DFT results

With PBEsol, we obtain for AgBS2 (space group R3c) a lattice parameter a of 15.35 angstrom and a c of 7.121 angstrom.

With HSE06, we obtain for Cl substituting for S in AgSO4 (space group P-1) (1 in 6) (remark: doubtful: it includes the strain energy of another functional's geometry) an energy of substitution of 5.96 eV.

Calculations on ScAuGa (space group Pnma) with AM05 (remark: doubtful: it includes the strain energy of another functional's geometry) yield a formation energy from the elements of -0.77 eV atom⁻¹.

With PBEsol, we obtain for a V_Zn[0] center (site 3 of 3) in Cu6Zn6In (space group C2/m) (26-atom cell) a DOS within ~0.4 eV of EF of 0.273 states/eV per atom.

Calculations on a Te_Nb center in calcium pyroniobate (Ca2Nb2O7) (space group Fd-3m) (1 in 8) with r2SCAN yield a cell spin magnetic moment of 1 μB and a maximum local spin moment of 0.160 μB.

Calculations on the (110) surface of Hf5ZrCo4 (space group P4/mmm) (4.4 Å film) with r2SCAN yield an average nearest-neighbor distance ⟨dNN⟩ of 2.517 angstrom, a slab thickness d between the centres of the outermost atoms of 2.252 angstrom and a shortest interatomic distance d_min of 2.437 angstrom.

Calculations on the (10-10) surface of La3ZnIn2 (space group P-3m1) (4.7 Å film) with MACE-MPA-0 (machine-learned potential) yield a surface energy of 0.78 J/m^2.

Calculations on the (11-20) surface of Hg3S2Se (space group P3m1) (8.4 Å film) with LDA (remark: doubtful: it includes the strain energy of another functional's geometry) yield a surface energy of 0.30 J/m^2.

Calculations on a Ti_V center in strontium orthovanadate (Sr3V2O8) (space group R-3m) (1 in 4) with PBEsol yield a cell spin magnetic moment of 1 μB and a maximum local spin moment of 0.208 μB.

With r2SCAN, we obtain for the (010) surface of HfMnO4 (space group P2/c) (5.1 Å film) (remark: not the ground state) a surface energy of 1.05 J/m^2.

Calculations on a Cd_Cu center in delafossite ScCuO2 (space group R-3m) (1 in 7) with r2SCAN yield a lattice parameter a of 3.205 angstrom, a c of 17.41 angstrom, a doped-site bond distance d_avg, averaged over the 2 nearest neighbours of 2.178 angstrom and a relative change in mean atomic volume of 1.578 %.

With HSE06, we obtain for AgCuF3 (space group Pnma) (remark: doubtful: the cells may differ in a second way, such as a distortion that only some of them made, so their differences needn't come from the stated change) a calculated VBM–CBM gap of 2.88 eV.

Calculations on Y substituting for La in LaCu2Zn4 (space group I4/mmm) (1 in 4) with PBEsol yield an energy of substitution of -0.27 eV.

With PBEsol+U, we obtain for an O_Cl center (site 4 of 4) in Li3CuCl4 (space group R3m) (1 in 16) a cell spin magnetic moment of 1.001 μB and a maximum local spin moment of 0.294 μB.

Calculations on the (10-10) surface of CaAuSb (space group P63mc) (8.1 Å film) with PBEsol yield an electron affinity of 4.20 eV.

With rev-vdW-DF2, we obtain for TaPd5Al4 (space group P4/mmm) a DOS within ~0.2 eV of EF of 0.439 states/eV per atom.